r²SCAN+rVV10 predicts that Sr4SnSe5 in I4 has an elastic constant (C16) of -14.1 GPa.

r²SCAN+rVV10 predicts that C16H10O10Zn2 in P-1 has an elastic constant (C24) of -3.3 GPa, an elastic constant (C25) of 2.7 GPa, an elastic constant (C26) of -10.8 GPa, an elastic constant (C34) of 3.8 GPa, an elastic constant (C35) of 19.8 GPa and an elastic constant (C36) of 4.0 GPa.